1. the reaction Mo(N(CH3)2)4* → Mo(N(CH3)2)3* + N(CH3)2* on Mo(321) precovered with 5.4 CH3 per nm², 1.67 nm² cell: rev-vdW-DF2 (remark: the layer rearranges into a higher form than its reference, and a lower one may exist; the search may have missed a lower arrangement of the layer) Mo-N distance in the transition state (breaking bond) 2.69 Å, magnitude of the transition state's imaginary frequency (rigid slab) 143 cm-1, net Bader charge on the adsorbate in the transition state -0.82 e, zero-point correction to the forward barrier -0.02 eV